Fe2Co3Ge [P-3m1] / MACE-MPA-0 (machine-learned potential) / C44: 81.69 GPa / ν (Hill average): 0.306 / longitudinal sound speed in the polycrystalline material: 6.267 km s⁻¹ / speed of sound (shear waves, polycrystal): 3.314 km s⁻¹ / Debye temperature from elastic constants: 485.3 K
α-elemental nitrogen [Pa3̄] / rVV10 (remark: doubtful: the result may have an error that comes from the set-up or the analysis) / lowest zone-centre optic mode frequency (negative when imaginary): -34.13 cm-1
rhombohedral CdSnAsSb [R3m] / BLYP / formation energy: -0.12 eV per atom
Nb3MoS8 [R3m], -1.5% biaxial strain in the (0001) plane / SOGGA11 / D(E) averaged from about 0.4 eV below to about 0.4 eV above EF: 0.620 states/eV per atom
HfSnS3Te [P3m1] / rVV10 (remark: without LO-TO splitting) / highest optical phonon frequency at Γ: 302 cm-1
tetragonal SrCu₂O₂ [I4₁/amd], +1.6% uniaxial strain along [110] / sX-LDA / calculated band gap Eg: 3.38 eV; vs observed: unstrained SrCu2O2 (tetragonal, I41/amd): band gap = 3.3 eV (direct)
cubic Cu₅Ag [F4̄3m] / HSE / D(E) averaged from about 0.2 eV below to about 0.2 eV above EF: 0.248 states/eV per atom
TiIr4Al3 [I4/mmm] / GGA-PBEsol / C33: 321.9 GPa / C44: 127.0 GPa / ν (Hill average): 0.297 / longitudinal sound speed in the polycrystalline material: 5.446 km s⁻¹ / speed of sound (shear waves, polycrystal): 2.925 km s⁻¹ / Debye temperature from elastic constants: 405.9 K
tetragonal barium zirconium oxide [I4/mcm], +3% shear strain between [110] and [001] / rigid-ion Morse (force field) (remark: doubtful) / strain energy Es: 3.441 meV atom⁻¹ / τ: 2.490 GPa
tetragonal Ga₂AlAsSb₂ [I4̄m2] / HSE / D(E) averaged from about 0.2 eV below to about 0.2 eV above EF: 0.338 states/eV per atom
CdHgZn5S7 [R3m] / HSE / calculated band gap Eg: 1.96 eV
CuBSSe [Cc] / PBEsol+U / lowest zone-centre optic mode frequency (negative when imaginary): 84.47 cm-1 / average ε∞: 8.038 / long-wavelength index of refraction (isotropic average): 2.835
trigonal Ni₂Cd₃ [P3̄m1] / DFT-LDA / D(E) averaged from about 0.2 eV below to about 0.2 eV above EF: 0.541 states/eV per atom
orthorhombic H₂HgNCl [Pmma], +1% uniaxial strain along [010], other dimensions held / MACE-MPA-0+D3(BJ) (machine-learned potential) (remark: without LO-TO splitting) / highest optical phonon frequency at Γ: 3230 cm-1
AuHg2AlS4 [I-42m], on the lattice of AgHg2AlS4 / r²SCAN (remark: without LO-TO splitting) / highest optical phonon frequency at Γ: 412 cm-1
rhombohedral ordered Ge₂.₅Si₁.₅C [R3m] / HSE03 / calculated band gap Eg: 0.00 eV
cubic Li₁₂BiSb₃ [Pm3̄m] / DFT-LDA / V/N: 16.7 Å³ per atom
tetragonal Ga₂AlBSb₄ [P4̄2m] / HSE (remark: without LO-TO splitting) / highest optical phonon frequency at Γ: 490 cm-1
tetragonal In₂AlPSb₂ [I4̄m2] / DFT-LDA / V/N: 29.1 Å³ per atom
tetragonal Sr₂CaAg₃ [P4/mmm] / r²SCAN / formation energy: -0.24 eV per atom
tetragonal CdIn₂GeN₄ [I4̄2m] / PET-MAD-S 1.6+D3(BJ) (machine-learned potential) / GH: 59.83 GPa / Hill-averaged Young's modulus: 158.4 GPa / C11: 206.9 GPa / C12: 125.1 GPa / C13: 128.9 GPa / C33: 173.0 GPa
ScSb3Se4TeS [Pm] / r2SCAN-L (remark: doubtful: it includes the strain energy of another functional's geometry) / formation energy: -0.59 eV per atom
tetragonal TaSb₂N₃ [P4/mmm] / MACE-MPA-0 (machine-learned potential) / K0: 105 GPa
hexagonal Ti₄GaSn [P6̄m2], -4.5% biaxial strain in the (11-20) plane / HSE12s / lowest zone-centre optic mode frequency (negative when imaginary): 110.4 cm-1